Computed values

r2SCAN meta-GGA gives wurtzite-derived magnesium germanium nitride an energy of formation of -0.73 eV per atom. r2SCAN meta-GGA predicts that ZrFeIr in Imma has an energy of formation of -0.63 eV per atom. r2SCAN meta-GGA gives Fe3Ir8 in C2/m an energy of formation of -0.10 eV per atom. r2SCAN meta-GGA predicts that Sr2RhC2 in P-3m1 has an energy of formation of -0.29 eV per atom. rev-vdW-DF2 predicts that Sr3Ir in Pnma has an energy of formation of -0.20 eV per atom. r2SCAN meta-GGA predicts that SrGaTaO5 in C2/c has an energy of formation of -2.95 eV per atom. r2SCAN meta-GGA predicts that hcp cadmium in P6_3/mmc has an energy of formation of -0.01 eV per atom. Measurements on Cd (α) find a formation enthalpy of -0.14 kcal/mol (298 K, relative to gamma Cd). r2SCAN meta-GGA predicts that La7Pt3 in P6_3mc has an energy of formation of -0.84 eV per atom. r²SCAN+rVV10 predicts that Ba3Bi2O6 in I4/mmm has an energy of formation of -2.25 eV per atom. r2SCAN meta-GGA gives VFe in Pm-3m an energy of formation of -0.06 eV per atom. HSE06 hybrid DFT predicts that IrSb2 in P21/c has an energy of formation of -0.55 eV per atom. r2SCAN meta-GGA gives DyPd8P2 in C2/m an energy of formation of -0.67 eV per atom.